DFT results

We ran r²SCAN on Ti6Si2B in P-62m, No. 189 and found that its reflectance (450 nm) is 42 %, its reflectance (550 nm) is 43 %, its reflectance (633 nm) is 61 % and its reflectance (650 nm) is 61 %.
We ran r²SCAN on SrCoRhAs2 in I-4m2, No. 119 and found that its shear modulus is 34.6 GPa, its Young's modulus is 89.7 GPa, its Poisson ratio is 0.30, its density is 6.84 g/cm³, its hydrostatic bulk modulus is 71.2 GPa and its universal anisotropy index is 0.65.